Computed values

r2SCAN gives PtAu2Sn8 (No. 12) a mean Bader charge (Pt) of -1.23 e, a mean Bader charge (Au) of -0.91 e and a mean Bader charge (Sn) of 0.38 e.

r2SCAN predicts that Ti2Cr4Si3C3 (No. 15) has a mean Bader charge (Ti) of 1.55 e, a mean Bader charge (Cr) of 0.95 e, a mean Bader charge (Si) of -0.69 e and a mean Bader charge (C) of -1.62 e.